Calculated properties

LaFeCoP2 [I-4m2] was studied in r²SCAN, where its permittivity at 633 nm (ε1) equals 3.8 and its permittivity at 633 nm (ε2) equals 18.
Within r2SCAN+rVV10, CaLaTeSe [R3m] is found to have a permittivity at 633 nm (ε1) of 2.4 and a permittivity at 633 nm (ε2) of 2.0.
Within r²SCAN, Ca3Mg2Ag7 [R-3m] is found to have a permittivity at 633 nm (ε1) of -14 and a permittivity at 633 nm (ε2) of 4.7.
YNiP2 [I-4m2] was studied in r²SCAN, where its permittivity at 633 nm (ε1) equals 6.5 and its permittivity at 633 nm (ε2) equals 16.